Calculated properties

When P migration by the interstitial mechanism in TaC (space group Fm-3m) (at rest P takes a site of C and pushes that atom out, at the highest saddle for diffusion in three dimensions, P next to 2 C) is calculated with DFT (r2SCAN), the nearest P–C separation is 1.66 Å, the P offset from the nearest ideal C position is 1.13 Å and the site-to-site distance d for the P jump is 1.23 Å.